Calculated properties

Rh6Y2Si in No. 225
functional: r2SCAN meta-GGA
mean Bader charge (Y): 1.75 e
mean Bader charge (Rh): -0.82 e
mean Bader charge (Si): 1.41 e

Ge3AsP2 in No. 12
functional: r²SCAN+rVV10
mean Bader charge (Ge): 0.44 e
mean Bader charge (As): -0.31 e
mean Bader charge (P): -0.51 e

GaZr5 in No. 123
functional: r2SCAN meta-GGA
mean Bader charge (Zr): 0.25 e
mean Bader charge (Ga): -1.21 e

Sn3PtLa4 in No. 25
functional: r2SCAN meta-GGA
mean Bader charge (La): 1.39 e
mean Bader charge (Pt): -1.76 e
mean Bader charge (Sn): -1.26 e